With r2SCAN+D3(BJ)-ATM, we obtain for tin zirconium oxide (Sn2ZrO4) (#135) an ε(0) of 16.8.

With PBEsol, we obtain for cadmium orthostannate (Cd2SnO4) (#55) a theoretical Eg^dir of 0.454 eV.

Calculations on LiP3O8 (#12) with TPSS yield an atomic volume of 12.1 A^3/atom.

With MACE-MPA-0 (machine-learned potential), we obtain for the Nb-W-Mo compound NbW2Mo8 (#12) (+1.2% (001) biaxial strain) an atomic volume of 16.1 A^3/atom.

With r²SCAN, we obtain for Mg2LuWO6 (R3) a D(E) averaged from about 0.2 eV below to about 0.2 eV above EF of 0.774 states/eV per atom.

With r²SCAN, we obtain for ThCr2Si2-type BaRu2As2 (I4/mmm) an atomic volume of 21.5 A^3/atom.

With optB88-vdW+SOC, we obtain for PdF2-type nickel(II) fluoride (#205) a maximum spin magnetic moment on a single atom of 1.700 Bohr magnetons and a largest single-atom μ_orb (magnitude) of 0.152 Bohr magnetons. Experimentally, NiF2 (tetragonal, P42/mnm) has an ordered moment of 2 μB (for Ni, 23 K).

With rVV10, we obtain for indium monoselenide (InSe) (#12) (under uniaxial strain of +2% in the [100] direction) (remark: doubtful: it relaxed to a cell whose proportions differ from the given one's by over 8%) an energy difference ΔE with respect to the unstrained lattice of 2.105 meV per atom and a uniaxial normal stress (compression negative) of 1.231 GPa.

Calculations on the Mn-Fe-Co-Ni compound MnFeCo2Ni4 (#25) (-3% (001) biaxial strain) with r²SCAN yield an atomic volume of 10.9 A^3/atom.

Calculations on Cd4ZnSeTe4 (#119) with PBEsol yield an average electron effective mass of 0.06 m_0.

With HLE17, we obtain for MoIr3Co2 (P-6m2) a magnetic moment of 0.73 μB per atom.

With rVV10, we obtain for C2H6Hg2O6S2 (#15) (at p = 1.5 GPa) an atomic volume of 11.9 A^3/atom.

Calculations on barium lanthanum tantalum oxide (Ba2LaTaO6) (#148) with HSE06 yield a lattice constant a of 6.138 angstrom, a length of lattice vector c of 14.79 angstrom, a density ρ of 7.128 g/cm^3, a nearest-neighbor distance averaged over all atoms of 2.179 angstrom, a minimum distance from O to its nearest neighbors of 2.000 angstrom and a maximum first-shell bond length around oxygen of 2.000 angstrom.

Calculations on Ga2AlB2As5 (#160) (R3m site ordering, fraction of unlike pairs = 20%) with PBEsol yield an energy relative to the R3m ordering with 40% unlike pairs of 5.076 meV per atom.

With r2SCAN+D3(BJ), we obtain for Na2La2SbCl5 (I4/mmm) (at 2 GPa) a relative change in volume ΔV/V0 of -8.010 %.

Calculations on Te2SeSO8 (#8) (under uniaxial strain of -1.6% in the [100] direction) with r²SCAN yield an atomic volume of 15.0 A^3/atom.